{"formula": "tetragonal Ca5PdAu4(110) surface", "sg": "P4/mmm, #123", "case": "t_film = 10.0 Å", "xc": "HSE", "computed E_gap [eV]": 0.0}
{"formula": "BaGeO3", "sg": "P212121", "xc": "HSE", "formation energy from the elements [eV atom⁻¹]": -2.4}